* GaIn2P3 in Imm2, no. 44: PET-OMAD-S+D3(BJ) (machine-learned potential) lowest optical phonon at the zone centre (negative if imaginary) 61.55 cm⁻¹
* As2PbSn in R3m, no. 160: PET-OMat-S+D3(BJ) (machine-learned potential) lowest optical phonon at the zone centre (negative if imaginary) 22.55 cm⁻¹